Computed values

At the PET-OMAD-S (machine-learned potential) level, ScHfRu2 (space group P4/mmm) shows a lowest zone-center optical phonon frequency (negative if imaginary) of 108.6 cm⁻¹.
According to GGA-PBE, a neutral O vacancy (2-fold site) in Rb3As5O9 (space group P31m) (34-atom cell, from the pure elements) (remark: doubtful: it includes the strain energy of another functional's geometry) has an energy of formation of 3.36 eV.
According to r²SCAN, Cd at the Mg position (Cd_Mg) in MgGa3 (space group P6_3/mmc) (1 in 6) has a density of states N(E) averaged over approximately EF ± 0.4 eV of 0.387 states/eV per atom.
According to r²SCAN, a neutral vacant Si site (Va_Si) (site 1 of 2) in HfMoSi2C4 (space group P3m1) (32-atom cell) has an average outward breathing displacement of the defect's nearest neighbours of 0.320 Å and a maximum atomic displacement in the host lattice of 0.399 Å.
According to BLYP, a (11-20)-oriented Ti4C3N surface (space group R-3m) (7.6 Å film) has a density of states N(E) averaged over approximately EF ± 0.2 eV of 0.338 states/eV per atom.
At the SevenNet-0 (machine-learned potential) level, MgCd4HgSe3S3 (space group Cm) shows a shear sound speed (polycrystalline) of 1.692 km/s and a θD^el of 187.4 K.
According to GGA-PBEsol, Ni at the Cu position (Ni_Cu) in BaCu2As2 (space group I4/mmm) (1 in 10) has a density of states N(E) averaged over approximately EF ± 0.4 eV of 0.452 states/eV per atom.
According to GGA-PBEsol, a (11-20)-oriented PtNiCuAl2 surface (space group P3m1) (8.1 Å film) has a surface energy γ of 1.69 J/m².
At the GGA-PBEsol level, a (100) film of SnSiO4 (about 9 Å thick (on the ordered crystal's own axes)) shows a calculated min. direct gap of 1.817 eV.
At the GGA-PBE level, a neutral vacant Hf site (Va_Hf) (site 2 of 2) in Hf2GeSiO8 (space group I-4) (24-atom cell) shows an average outward breathing displacement of the defect's nearest neighbours of 0.141 Å and a maximum atomic displacement in the host lattice of 0.282 Å.
According to DFT-LDA, VTaNbC3 (space group P3m1) has a density of states N(E) averaged over approximately EF ± 0.4 eV of 0.448 states/eV per atom.
At the PBE+D4 level, a (010)-oriented Ba3P4 surface (space group Fdd2) (13.8 Å film) shows an ionization energy of 2.74 eV.